Calculated properties

SrSiN$_2$ (space group P2$_1$/c, #14) | r2SCAN, without spin-orbit coupling, over all directions | average electron effective mass 0.46 m₀